Computed values

orthorhombic NbP$_{2}$Se$_{7}$ in Cccm by r2SCAN+rVV10 → density 4.39 g/cm³, decomposition energy ΔE$_{d}$ (compound minus competing phases) -2 meV/atom, cohesion energy 3.64 eV atom⁻¹